Calculated properties

Task: estimate the r2SCAN meta-GGA result for Si_{Al} in ordered In₀.₂₅Ga₀.₂₅Al₀.₅N in #111 (1 of 8 replaced).
Answer: lattice constant a 4.554 Å, lattice constant c 4.575 Å, mean distance from the doped site to its 4 nearest neighbours 1.788 Å and change in volume per atom 0.197 %

Task: estimate the DFT (PBE) result for ordered Zn₀.₅Hg₀.₅S₀.₇₅Se₀.₂₅ in #25.
Answer: lattice constant a 4.077 Å, lattice constant b 8.104 Å and lattice constant c 5.862 Å

Task: estimate the DFT (PBE) result for Ag substituting for Ni in PtNiAl4 in I422 (12.5% Ag).
Answer: lattice constant a 6.038 Å, lattice constant c 5.099 Å, mean distance from the doped site to its 10 nearest neighbours 2.735 Å and change in volume per atom 1.419 %

Task: estimate the DFT (PBEsol) result for Se_{Cl} in a sheet of aluminium trichloride (in-plane strain εxx = εyy = +1%, 16.7% Se).
Answer: lattice constant a 5.987 Å, height between the outermost atoms 2.903 Å, mean distance from the doped site to its 2 nearest neighbours 2.473 Å and change in area per atom 0.000 %

Q: What does DFT (PBEsol) give for KRbAgAlF₆ in #216?
A: The lattice constant a is 8.423 Å.

Task: estimate the DFT (PBEsol) result for CsCl-type iron monoaluminide.
Answer: lattice constant a 2.845 Å, density 5.971 g/cm³, mean distance to the nearest neighbour 2.464 Å and shortest distance between two atoms 2.464 Å
Experimentally, it has a = 2.905 Å (CsCl type (B2)) and a density of 5.6 g/cm³.

Task: estimate the DFT (PBE) result for Ce_{Al} (site 2 of 3) in aluminum(III) oxide in #148 (1 of 16 replaced).
Answer: lattice constant a 4.890 Å, lattice constant c 14.50 Å, mean distance from the doped site to its 6 nearest neighbours 2.273 Å and change in volume per atom 8.701 %

Task: estimate the DFT (PBE) result for Mo_{W} in tungstia in #204 (1 of 8 replaced).
Answer: lattice constant a 7.661 Å, mean distance from the doped site to its 6 nearest neighbours 1.912 Å and change in volume per atom -0.272 %